DFT results

Hf on Si's site near the interface of monoclinic HfO2(001) on amorphous SiO2 (a-SiO2 side, 0.9 Å from interface 2, site with 4 O nearest neighbors) was studied in HISS (remark: one site in one model; shallow levels aren't counted), where its stable charge with the Fermi level at the VBM of monoclinic HfO2 equals 0.00 e and its stable charge with the Fermi level at the CBM of monoclinic HfO2 equals -1 e.